| Crystal | Space group | System | Functional | Remark | Result |
|---|---|---|---|---|---|
| polar Pca2₁ phase of Hf0.5Zr0.5O2 with 12.5 cat.% Nd and compensating vacancies on 3.12% of O sites | - | stress-free, single Hf14Zr14Nd4O62 special quasirandom structure, lowest-barrier path found without constraints for polarization reversal in 32 formula units | DFT-LDA | not checked against measurements | polarisation switching barrier 61.3 meV per formula unit |
| amorphous HfO2 film surface carrying 6.7 fluorine atoms per nm² | - | reaction Hf* + F* + Ga(NMe2)3(g) → Hf(NMe2)* + GaF(NMe2)2(g) at a top Hf atom (originally bonded to 5 F and 1 O), surface unit cell of 1.19 nm² | ωB97M-V//r²SCAN+rVV10 | not checked against measurements; one patch of a glass that a learned potential made; the surface is metastable, as it has a lower form | energy change on ligand uptake 0.02 eV |
| rutile-phase TiO2 doped substitutionally with 1 Al in place of Ti and interstitially with 1 H per 8 formula units | - | most stable configuration found, (101)-oriented film pseudomorphic on SnO2, P1 symmetry, axes of the ideal rutile cell | DFT (PBEsol) | not checked against measurements; for one orientation of the dopants; the cell is polar, so this may be a frozen ferroelectric's response; undoped rutile TiO2 comes out much too soft; includes local shifts around the defects | ionic polarization P_ion (nominal charges) 24.2 μC/cm² |
| rutile SnO2 | P42/mnm | Ag on Sn's site, in its lowest form at each charge | HSE06 hybrid DFT | not checked against measurements | ΔV_rel (q = +1, E_F = E_V) -3.6 Å3; relaxation volume at charge +1, Fermi level at the bottom of the conduction band 5.2 Å3; biaxial strain coefficient of the formation energy ((001) plane, tensile strain positive) in charge state +1, Fermi energy at the valence-band maximum 73 meV/%; strain derivative of the defect formation energy under uniaxial tension along [100], charge state +1, Fermi level at the VBM 15 meV/% |
| Si–Si bond cleavage by water in the Si cluster model Si(SiH3)2(OH)-SiH3 in the aqueous phase | - | no further explicit waters, etchant at 1 mol/L, direct path with no adduct | ωB97M-V/C-PCM//B3LYP-D4 | this method missed its lab check | Gibbs energy of the transition state relative to the separated reactants (Si-O forms, Si-Si breaks and H transfer, 25 °C) 149.4 kJ/mol; ΔG of the product complex vs. separated reactants (25 °C) -74.5 kJ/mol |
| cubic Cu | Fm-3m, no. 225 | Hf substituting for Cu at the (111) coherent twin boundary | r2SCAN meta-GGA | this method missed its lab check | change in fault energy per 1% of sites, estimated for a dilute random solid solution -0.5 mJ/m² |
| L12 LuGa3 | - | r2SCAN-relaxed structure | r2SCAN meta-GGA | - | ρλ at constant λ 9.11 ×10⁻¹⁶ Ω m² |
| amorphous Ga-Zn oxide (Ga:Zn = 2:1) | - | O atom (bonded to 3 Ga; 2.40 Å from the defect) at an O vacancy (charge 0; the missing O was bonded to 3 Ga; nearest metals Ga at 1.4 Å, Ga at 1.6 Å, Ga at 2.3 Å, Ga at 3.4 Å and Zn at 3.4 Å) | HSE06 on r²SCAN geometries | such values missed their lab check; a learned potential made the glass | NQCC C_Q for ¹⁷O 5.84 MHz |
| an isolated pair of neutral Cr and Ba atoms | - | lowest electronic state found | scalar-relativistic r²SCAN | - | excitation energy from the lowest to the next electron configuration found at 0.4 Å 0.99 eV; excitation energy from the lowest to the next electron configuration found at 0.8 Å 0.71 eV; excitation energy from the lowest to the next electron configuration found at 1.1 Å 0.54 eV; excitation energy from the lowest to the next electron configuration found at 1.2 Å 0.40 eV; excitation energy from the lowest to the next electron configuration found at 1.3 Å 0.13 eV; excitation energy from the lowest to the next electron configuration found at 1.4 Å 0.43 eV |
| gaseous Mo(NtBu)⁻ | - | quartet, anion of: (tert-butylimido)molybdenum | B2GP-PLYP-D3(BJ)//ωB97X-D3(BJ) | the doublet is spin-contaminated, so the true gap may differ much; spin-contaminated | electronic energy of the S = 1/2 state relative to the S = 3/2 state 0.33 eV |
| amorphous SiO_x network with stoichiometry x = 1.5 (represented by Si44O66) | - | reaction Si-Si + HF → Si-F + H-Si of one molecule with one Si-Si bond, at one 2.37 Å bond picked for a low product, with the attacked Si bonded to 3 O and 1 Si, and the leaving Si to 2 O and 2 Si at angles of 99°, 109° and 117° to the bond | r²SCAN+rVV10 | this method missed its lab check on reaction energies; the glass is a bond-switching model | G(products) − G(reactants) at 25 °C with each gas at 1 bar -1.48 eV; G(products) − G(reactants) at 400 °C with each gas at 1 bar -0.88 eV; G(products) − G(reactants) at 900 °C with each gas at 1 bar -0.11 eV |
| adsorbate-free Ru (0001) facet | - | Cl atom (bonded to 3 Ru of the surface; one of 4 alike) of reacted SnCl4 (split into Sn (on Ru) and 4 × Cl (on Ru)), surface coverage 0.99 nm⁻² | PBEsol ΔSCF on r²SCAN+rVV10 geometries | its lab check passed, but had no case like this; other products may be lower | BE(Cl 2p3/2) relative to the Fermi edge with single-line experimental calibration 198.94 eV |
| C14 HfAl2 | P6_3/mmc, no. 194 | r2SCAN-relaxed structure | r²SCAN + Boltzmann transport with a constant mean free path | this method missed its lab check; a component's sign depends on the scattering that is assumed; the bands' parts of the mean Hall coefficient nearly cancel, so unequal scattering could change even its sign | normal Hall coefficient at 295 K (low field along a, negative for n-type conduction) 11.1 ×10⁻¹⁰ m³/C; normal Hall coefficient at 295 K in a weak magnetic field parallel to c (negative for n-type conduction) 2.23 ×10⁻¹⁰ m³/C; directionally averaged low-field Hall coefficient R_0 at T = 295 K 8.14 ×10⁻¹⁰ m³/C |
| reactant complex of the gas-phase abstraction Ir(MeCp)(cod) + H → Ir(cyclo[C(CH2)CHCHCHCH])(cod) + H2 | - | doublet; cod: 1,5-cyclooctadiene | PBE0-D3(BJ)//ωB97X-D3(BJ) | not checked against measurements | enthalpy change from the free reactants at 298 K -0.8 kJ/mol |
| an isolated pair of neutral Na and Xe atoms | - | lowest electronic state found, positive if the Xe end is positive | scalar-relativistic r²SCAN | - | dipole moment at R = 1.2 Å 3.19 D; dipole moment at R = 1.3 Å 3.02 D; dipole moment at R = 1.4 Å 2.91 D; dipole moment at R = 1.5 Å 2.89 D; dipole moment at R = 1.6 Å 2.95 D; dipole moment at R = 1.8 Å 3.22 D |
| gaseous PMe2Br | - | - | PBE0-D3(BJ) | - | r(P-C) between the central atom and the ligand 1.833 Å; r(P-Br) between the central atom and the ligand 2.245 Å; IAO atomic charge at the P centre 0.57 e; central-atom P charge from Bader charge analysis 1.40 e |